Simulation summary

When the etch step (*Si)(*SiH)2SiCl + Cl2(g) → (*SiH)2SiCl2 + *SiCl (Cl2 breaking the Si-Si back bond) on Si(110), with one H on each top Si atom (1.25 nm² cell) is calculated with r2SCAN+rVV10, the zero-point energy correction to the reaction energy relative to the separated reactants is 0.05 eV.